(001)-oriented Fe8Al2Si surface in C2/m, 15.8 Å film by r²SCAN (remark: doubtful: it includes the strain energy of another functional's geometry) → surface energy 2.3 J/m2
Ti3Ni4Bi4 in I-42m by GGA-PBEsol → electron effective mass 0.66 m_e
(010)-oriented GeSiC surface in Cm, 8.3 Å film by GGA-PBEsol → work function 4.4 eV
CoTi2Si2 in P4/mbm, neutral vacant silicon site (Va_Si), 30-atom cell by HSE → density of states within about 0.4 eV of the Fermi level 0.343 states/eV per atom
CdBr2 in P63mc by GW (G₀W₀@r2SCAN) → calculated band gap 4.8 eV [experiment: CdBr2 (R-3m): band gap 4.5 eV]
Zn4STe3 in P3m1, substitutional antimony impurity at the tellurium site (Sb_Te) (site 2 of 3), 1 in 12 by AM05 (remark: doubtful: it includes the strain energy of another functional's geometry) → substitution energy 1.4 eV
Mg2Rh3Ge2 in R-3m, (10-11) surface, 7.2 Å film by GGA-PBEsol → surface energy 1.7 J/m2
SnGeTe3S in P1 by PET-MAD-S 1.6+D3(BJ) (machine-learned potential) → formation energy -0.2 eV/atom